Simulation summary

Ti2TaAl2C2 [R-3m], (0001) surface, slab: large by RPBE => adsorption energy of CO by RPBE -0.65 eV
Cs5Nb12O32 [P2/m] by r2SCAN => volume 16.6 Å³ per atom
AlZnAsS [Pmn2_1] by HSE06 => computed band gap 2.52 eV
CdP2O6N2H6 [P3], (11-20) surface by r2SCAN+D4 => surface energy 0.68 J/m²
ordered Sr2FeW0.2Mo0.8O6 [P-1] by r2SCAN+U => volume 12.4 Å³ per atom
Ba3SrC6 [P1] by r2SCAN+rVV10 => bulk modulus 54 GPa
GdZr6WO16 [I422] by HSEsol => density 7.21 g/cm³, energy above competing phases 57 meV/atom
(1 0 0)-oriented LiNaO surface [Pnma] by r2SCAN => surface energy 0.68 J/m²